First-principles data

| Crystal | Space group | Method | Theoretical bandgap energy [eV] |
|---|---|---|---|
| Hg₃Cd₂S₅ | R3m | rev-vdW-DF2 | 0.00 |